DFT results

| Crystal | Symmetry | Functional | Crystallographic density Dx [g/cm^3] | Mean NN distance [Å] | Unit-cell edge length a [Å] | b [Å] | c-axis length [Å] | Cell angle beta (conventional cell) [°] |
|---|---|---|---|---|---|---|---|---|
| IrRu3 | C2/m | r²SCAN | 14.94 | 2.674 | 8.924 | 2.689 | 4.661 | 100.0 |